scalar-relativistic MP2 gives an isolated system of one neutral cobalt atom and one neutral nickel atom (lowest electronic state found, relative to the separate atoms) (remark: not checked against measurements) a V(r = 0.6 Å) of 605.5 eV, a V(r = 0.7 Å) of 336.4 eV, a V(r = 0.8 Å) of 196.3 eV, a V(r = 0.9 Å) of 116.2 eV, a V(r = 1.1 Å) of 38.58 eV and a V(r = 1.5 Å) of 3.045 eV. LAK on r2SCAN geometries gives an O atom (bonded to 1 In and 2 Ga; 2.57 Å from the defect) at an O vacancy holding one H (charge -1; as H on metal; the missing O was bonded to 1 In, 2 Ga and 1 Zn; nearest metals Ga at 1.8 Å, In at 2.5 Å, Ga at 2.5 Å, Zn at 2.7 Å and Zn at 2.9 Å) in amorphous InGaZnO4 of low density (5.53 g/cm³) (remark: such values missed their lab check; a learned potential made the glass; it may ionize in a larger cell; metals trap two of the electrons, and in HSE06 such forms are almost never as stable as charge +1; includes a lasting rearrangement of the glass) a nuclear quadrupole coupling constant C_Q of ¹⁷O of 5.33 MHz.